First-principles data

formula	space group	system	observed	theory	remark	result
monoclinic CsLi$_4$Mg$_2$V$_3$Si$_{12}$O$_{36}$	C2	-	-	r2SCAN	-	bulk modulus K 45 GPa
hexagonal Na$_2$Cd	P6$_3$/mmc	-	-	r2SCAN+rVV10	-	ρ 3.08 g/cm3; decomposition energy ΔE$_d$ (compound minus competing phases) 104 meV per atom; cohesive energy (E$_{coh}$) 1.15 eV/atom; DOS at E$_F$ 0.39 per eV per atom
Zr4Si3As4Te	Pmm2	-	-	r2SCAN	-	total magnetic moment per atom 0.00 μ_B/atom
Ni12Pd4B	Cmcm	(001) surface	-	r2SCAN	-	surface formation energy 2.02 J/m²
Mn2CoBe3	P63/mmc	-	-	r2SCAN	-	ρ 5.50 g/cm3; decomposition energy ΔE$_d$ (compound minus competing phases) 50 meV per atom; cohesive energy (E$_{coh}$) 3.98 eV/atom; DOS at E$_F$ 0.28 per eV per atom
cubic BaF2	Fm-3m	-	bulk modulus = 56.4 GPa (single crystal, 298 K, from single-crystal elastic constants)	r2SCAN+rVV10	-	bulk modulus K 64 GPa
trigonal Ag$_{14}$Co$_{17}$Mn$_4$O$_{42}$	P3	-	-	r2SCAN+U+rVV10	-	computed E$_g$ 0.67 eV
trigonal Hg$_3$SiS$_2$F$_6$(0001) surface	P-3m1	-	-	HSE06, as a correction to r2SCAN+rVV10	-	HSE06 ionisation potential (IP) for the lowest-energy facet 8.80 eV; EA (HSE06) 4.38 eV
orthorhombic rubidium metatitanate(001) surface	Cmce	-	-	r2SCAN	-	surface formation energy 0.32 J/m²
rhombohedral Sr$_3$YScO$_6$(11-20) surface	R-3c	-	-	r2SCAN	-	surface formation energy 0.94 J/m²
HgIn2GaSnP5	C2	-	-	DD-r2SCANH with spin-orbit coupling	-	computed E$_g$ 1.23 eV
monoclinic TaCu$_3$Po$_3$Se	Cm	-	-	r2SCAN	-	computed E$_g$ 0.56 eV
monoclinic CsNaLa$_2$Th$_5$Sb$_8$	P2/m	-	-	r2SCAN+rVV10	-	equilibrium crystal shape (ECS) elongation 1.01; equilibrium morphology flatness 7.08; fractional area of the dominant set of symmetry-equivalent faces on the Wulff polyhedron 75 %; weighted surface energy of the Wulff shape 0.25 J/m²; ΔE$_f$ (5 nm particle) -0.962 eV/atom
MgPdAu6	Fm-3m	(111) surface, slab: large	-	BEEF-vdW, on RPBE's structures	-	E$_{ads}$(H) from BEEF-vdW 0.26 eV; CO adsorption energy (BEEF-vdW) -0.89 eV; BEEF-vdW adsorption energy difference E$_{ads}$(H) − E$_{ads}$(CO) 1.15 eV
hexagonal KSc$_6$Zr$_2$N$_9$(0001) surface	P6$_3$/mmc	-	-	r2SCAN	may be polar	surface formation energy 2.20 J/m²
triclinic TaNbO$_5$(-111) surface	P-1	-	-	r2SCAN+rVV10	-	surface formation energy 1.07 J/m²